First-principles data

compound, case, functional, remark, harmonic vibrational wavenumber ν̃ [cm⁻¹]
amorphous SiO2 with 4.1 OH/nm², "band of the bend of OH bonded to Si (the 3rd highest in wavenumber of 3 such; one mode per cell) at the reacting site before the step O-H* + O-Si(nPr)Cl2* → (O)2Si(nPr)Cl* + HCl (earlier: Si(nPr)Cl3 binds at O-H and loses Cl as HCl), in-plane cell area of 1.5 nm²", rev-vdW-DF2, "such values missed their lab check in r2SCAN+rVV10; one small patch, and a learned potential made the glass", 871